Calculated properties

orthorhombic BaAu2SnSe4 [I222]
functional: r2SCAN+rVV10
rigidity modulus: 11 GPa
Young's modulus: 30 GPa

triclinic FeTeCl7 [P1]
functional: r2SCAN+rVV10
density: 2.84 g/cm³
formation energy ΔEcp relative to the most competing phases: 2 meV/atom
E_coh: 2.80 eV per atom

tetragonal CaSb2O4 [I4/mmm]
functional: r2SCAN+rVV10
total magnetic moment per atom: 0.00 μB per atom

cubic Mn3Co4Si [Im-3m]
functional: r²SCAN
ΔEf: -0.28 eV per atom

Co2NbGa [Fm-3m], j: 0.44, double counting: fixed, kelvin: 600
functional: PBEsol+DMFT at 600 K with J = 0.44 eV and a fixed double counting
magnetic-ion character at the poorer band edge in DMFT, set to 0 if gapless or if a wide band determines the gap: 0.0 %

YbPb [P4/mmm]
functional: r²SCAN
rigidity modulus: 22.7 GPa
Young's modulus: 58 GPa

Na2FeBr4 [Cmmm]
functional: r2SCAN+U
total magnetic moment per atom: 0.00 μB per atom

LiTiVO4 [Pmc21]
functional: r²SCAN
largest atomic magnetic moment: 1.44 Bohr magnetons
magnetization: 0.33 T
E(lowest non-FM order) − E(FM): 3 meV per magnetic atom

tetragonal ordered Ba0.2Sr0.6Ca0.2O [I4mm]
functional: HSE
calculated Eg^dir: 3.96 eV

Th3O4S2 [P4/nmm]
functional: HSE
calculated Eg^dir: 2.25 eV

tetragonal MnPtBe2 [P4/mmm]
functional: r²SCAN
largest atomic magnetic moment: 3.49 Bohr magnetons
magnetization: 0.00 T
magnitude of the spin polarization at the Fermi level: 0.0 %
E(lowest non-FM order) − E(FM): -75 meV per magnetic atom

trigonal La2NiZnPb2 [P3m1]
functional: r²SCAN
bulk modulus B: 63 GPa

hexagonal SrZnIn [P-6m2]
functional: r²SCAN
ΔEf: -0.43 eV per atom

cubic Sr2CoNbO6 [Fm-3m]
functional: r2SCAN+U
rigidity modulus: 117 GPa
Young's modulus: 290 GPa

Sr2NbMoO6 [P21/c]
functional: r2SCAN+U
largest atomic magnetic moment: 1.64 Bohr magnetons
magnetization: 0.00 T
E(lowest non-FM order) − E(FM): -50 meV per magnetic atom

cubic CsSrLaWO6 [F-43m]
functional: r²SCAN
total magnetic moment per atom: 0.00 μB per atom

rhombohedral RbYTe2 [R-3m]
functional: GGA-PBE
ΔEf: -1.41 eV per atom

monoclinic Rb3CuSnO5 [P2_1/m]
functional: a learned potential, which relaxed it where DFT didn't
volume of the structure optimised with an ML potential alone: 18.81 Å³ per atom
ΔEf (MLIP-only relaxation): -1.536 eV per atom
distance to the convex hull for the structure optimised solely with a machine-learnt potential: 23 meV/atom

tetragonal FeZn [P4/mmm]
functional: r²SCAN
largest atomic magnetic moment: 2.73 Bohr magnetons
magnetization: 1.17 T
magnitude of the spin polarization at the Fermi level: 38 %
E(lowest non-FM order) − E(FM): 48.9 meV per magnetic atom

H3Br3O2 [P1]
functional: optB86b-vdW
V/N: 20.8 Å³ per atom

rhombohedral Sc2Be2C2O [R-3m]
functional: r²SCAN
total magnetic moment per atom: 0.00 μB per atom

cubic K2MnVCl6 [Fm-3m]
functional: r2SCAN+U
ΔEf: -1.86 eV per atom

tetragonal ZnP2N4 [I-42d]
functional: r²SCAN
density: 4.49 g/cm³
E_coh: 4.33 eV per atom

CsTlCa2F6 [Fm-3m]
functional: HSE
V/N: 18.4 Å³ per atom